Calculated properties

An indium atom occupying a zinc lattice site in chalcopyrite ZnSnAs2 (1 in 8) was studied in PET-OMat-S (machine-learned potential), where its substitution energy E_sub equals 0.24 eV.